First-principles data

3R-MoSSe (space group No. 160), free-standing 2D crystal, N = 3 layers; HSE06; calculated direct gap Eg,dir 1.137 eV